3C-silicon carbide (uniaxial ε_[001] = +2%, ε_⊥ = 0) was studied in Tersoff (force field), where its ΔE vs. the undeformed cell equals 4.878 meV/atom and its applied uniaxial stress (σ > 0 for tension) equals 7.482 GPa.
Within PBE+D3, LiInO2 in I41/amd (+1% biaxial strain in the (001) plane) is found to have a ΔE vs. the undeformed cell of 1.361 meV/atom and a mean in-plane normal stress in the tension-positive convention of 1.964 GPa.
Within MACE-MPA-0 (machine-learned potential), wurtzite zinc oxide (+1.5% [0001] uniaxial strain) is found to have a ΔE vs. the undeformed cell of 1.267 meV/atom and an applied uniaxial stress (σ > 0 for tension) of 2.211 GPa.
Within RPBE, ordered AlP0.5As0.5 in P-4m2, tetragonal (biaxially strained by +4.5% in the (001) plane, cell otherwise fixed) is found to have a ΔE vs. the undeformed cell of 41.91 meV/atom and a mean in-plane normal stress in the tension-positive convention of 6.032 GPa.